First-principles data

Calculations on AgAl3As2Te2 [P-4m2, tetragonal] ((100) biaxial strain, ε_∥ = +1.6%, ε_⊥ = 0) with HSE06 yield a computed band gap of 1.5 eV.
With r²SCAN, we obtain for AgSeO3 [P21/m, monoclinic] (+4.5% (001) biaxial strain) (remark: without LO-TO splitting) a top optical phonon of 848 cm⁻¹.
Calculations on TaWTi2C4 [Pmm2, orthorhombic] with HSE12s+SOC yield a computed band gap of 0.0 eV.
With HSE06, we obtain for VSiSb [P4/nmm, tetragonal] a computed band gap of 0.0 eV.
Calculations on BaSrFeTaO6 [F-43m] with r²SCAN (remark: not the ground state; doubtful) yield a mean electron mass of 0.76 electron masses.
Calculations on Ti2MoSi6 [C222] with rSCAN yield a density of states within about 0.2 eV of the Fermi level of 0.274 states/eV per atom.
Calculations on Li2BeSiTe4 [I-4, tetragonal] (at 4 gigapascals) with PBEsol yield a lowest optical phonon at the zone centre (negative if imaginary) of 39.80 cm⁻¹, a mean electronic relative permittivity of 7.594, a long-wavelength refractive index (mean over directions) of 2.756 and a birefringence (extraordinary less ordinary index) of 0.045.
With HISS, we obtain for HfZr2Ru3 [P4/mmm, tetragonal] a computed band gap of 0.0 eV.
With LDA, we obtain for L12 Ni3Ge (uniaxial ε_[111] = +1.6%, ε_⊥ = 0) a density of states within about 0.2 eV of the Fermi level of 0.572 states/eV per atom, a mean Fermi velocity of 1.454 10⁵ m/s, an energy relative to the unstrained cell of 3.143 meV/atom and a uniaxial stress, positive in tension of 6.053 GPa.
Calculations on RbNa2H3 [Immm, orthorhombic] with mBEEF yield a mean electron mass of 0.75 electron masses.
With r²SCAN, we obtain for HfIrGe2 [P4/nmm] a volume of 17 Å³ per atom.
With r²SCAN, we obtain for TlHF2 [R-3m, rhombohedral] (uniaxial ε_[0001] = +1%, ε_⊥ = 0) a mean distance to the nearest neighbour of 1.556 Å, a shortest distance from Tl to its first shell of neighbours of 2.808 Å and a longest distance from Tl to its first shell of neighbours of 2.808 Å.
With r²SCAN+rVV10, we obtain for LaIrGe2Sn [I4mm, tetragonal] a density of states within about 0.2 eV of the Fermi level of 0.339 states/eV per atom.
With PBEsol, we obtain for Ga3Al5As4Bi4 [R3m, rhombohedral] a shear modulus (Hill average) of 28.88 GPa, a Young's modulus (Hill average) of 73.32 GPa, an elastic constant C11 of 96.29 GPa, an elastic constant C12 of 32.68 GPa, an elastic constant C13 of 27.84 GPa and an elastic constant C33 of 107.5 GPa.
With rVV10, we obtain for SnBr2 [C2/m] (at 8 GPa) a volume of 26 Å³ per atom.
With PBEsol, we obtain for Ge2N2O [Imm2, orthorhombic] (+0.8% (001) biaxial strain) a computed smallest direct gap of 2.915 eV.
Calculations on ordered Mg0.75Hg0.25S [Cmmm, orthorhombic] with r²SCAN yield a volume of 19 Å³ per atom.
Calculations on Ba3Be3AsP2H3 [R3, rhombohedral] with r²SCAN yield a volume of 18 Å³ per atom.
Calculations on BaSrNb2O6 [Fm-3m, cubic] (at 5 gigapascals) with PBEsol+DMFT yield a largest lasting moment of a d shell in the paramagnet of 0.171 μB, a largest instantaneous moment of a d shell of 1.486 μB and a mass enhancement of the quasiparticles of 1.213.
Calculations on LaPtSb [F-43m, cubic] with r²SCAN yield a volume of 27 Å³ per atom.
Calculations on Ga3BNAs3 [Pmm2, orthorhombic] with r²SCAN+SOC (remark: doubtful: so small a gap may close between the k-points) yield a computed band gap of 0.0 eV.
Calculations on Sc3Cu2Zn [P4/mmm, tetragonal] (under uniaxial strain of +1% in the [110] direction) with PBEsol (remark: without LO-TO splitting) yield a top optical phonon of 238 cm⁻¹.
Calculations on Hf2ZnN [P63/mmc] (at 1.5 GPa) with r²SCAN yield a lowest optical phonon at the zone centre (negative if imaginary) of 48.65 cm⁻¹.
Calculations on Cd2Zn3SSe4 [R3m, rhombohedral] (-1.5% (11-20) biaxial strain) with HSE06 (remark: without LO-TO splitting) yield a top optical phonon of 323 cm⁻¹.